Cs3SO4Cl (space group P-43m)
functional: r2SCAN
mean electron mass: 0.49 m_e

SrCu2GeSe4 (space group P3221)
functional: MS2
mean electron mass: 0.10 m_e

monoclinic Hg3HfSe2Br6 (space group P21/c)
functional: r2SCAN
mean electron mass: 0.48 m_e

monoclinic C5H13Cl3N2Mg (space group P21)
functional: LDA
mean electron mass: 1.10 m_e

α-lead(II) oxide
functional: TASK
mean electron mass: 0.36 m_e

monoclinic C38H22 (space group P21/c), at p = 2 GPa
functional: HSE06+D3(BJ)
remark: doubtful: the cell isn't fully relaxed
mean electron mass: 2.50 m_e

rhombohedral MgZn4S2Se3 (space group R3m)
functional: r2SCAN
mean electron mass: 0.17 m_e

rhombohedral beryllium mercury zinc sulfide (BeHgZn2S4) (space group R3m)
functional: r2SCAN
mean electron mass: 0.20 m_e

bromoform (CHBr3) (space group P63), at p = 4 GPa
functional: r²SCAN+D3(BJ)
mean electron mass: 0.82 m_e

triclinic C6H6Br2N2O (space group P-1), same cell size and shape as C6H6I2N2O
functional: N12
remark: doubtful
mean electron mass: 3.39 m_e

orthorhombic CCl3F (space group Pnma)
functional: rVV10
remark: doubtful
mean electron mass: 3.85 m_e

triclinic C13H17I2N5O2Pt (space group P-1)
functional: HSE06+D3(BJ)
mean electron mass: 3.76 m_e

tetragonal lutetium niobium vanadium oxide (Lu2NbVO8) (space group I-4m2)
functional: AK13
mean electron mass: 2.01 m_e

trigonal Mg5HgS4Te2 (space group P3m1)
functional: TASK
mean electron mass: 0.33 m_e

Ag2ZnSiSe2Te2 (space group C2)
functional: PBEsol
remark: doubtful: the gap is so narrow that the bands may be inverted
mean electron mass: 0.06 m_e

orthorhombic SrLaLiSTe2 (space group Cmcm)
functional: r2SCAN
mean electron mass: 0.48 m_e

Ba2BiTaO6 (space group C2/m), -1.5% biaxial strain in the (010) plane
functional: r2SCAN
remark: doubtful
mean electron mass: 0.50 m_e

Ta3NbO10 (space group Cm), at 8 GPa
functional: TM
mean electron mass: 0.84 m_e

trigonal ZrW2O8 (zirconium tungstate) (space group P-3m1)
functional: rev-vdW-DF2
mean electron mass: 0.81 m_e

monoclinic francium copper silver arsenide (Fr3CuAg2As2) (space group C2/m)
functional: HSE06
mean electron mass: 0.23 m_e

tetragonal Rb2ZnCl2Br2 (space group I4/mmm)
functional: optPBE-vdW
mean electron mass: 0.47 m_e

BiOI, sheet, +2.25% biaxial strain in its plane
functional: PBEsol
mean electron mass: 0.17 m_e

monoclinic AlGaSb2O8 (space group Cm)
functional: PBEsol
mean electron mass: 0.29 m_e

orthorhombic ZrTiO4 (zirconium titanate) (space group Pmmm), under uniaxial strain of +2.4% in the [010] direction, other dimensions fixed
functional: PBEsol
remark: doubtful
mean electron mass: 1.01 m_e

wurtzite boron phosphide, applied [1-100]–[11-20] shear of +4.5%
functional: rSCAN
mean electron mass: 0.31 m_e
experiment: unstrained BP (zincblende, F-43m): electron mass = 0.67 m_e (300 K)

monoclinic magnesium zinc mercury telluride (MgZn3Hg2Te6) (space group C2)
functional: r2SCAN
mean electron mass: 0.09 m_e

Pb5STe4 (space group R-3m), +2.25% biaxial strain in the (11-20) plane, other dimensions held
functional: PBEsol
mean electron mass: 0.13 m_e

rhombohedral KHBr2 (space group R-3m)
functional: r2SCAN
mean electron mass: 0.44 m_e

SrAl2S4 (space group I422)
functional: PBEsol
mean electron mass: 0.45 m_e

hexagonal InHF2 (space group P63/mmc)
functional: r2SCAN
mean electron mass: 0.55 m_e

cubic scandium silver sulfide (Sc5AgS8) (space group F-43m)
functional: PBEsol
mean electron mass: 0.60 m_e

triclinic C10H12N4O5Te (space group P1)
functional: TASK
remark: doubtful
mean electron mass: 4.49 m_e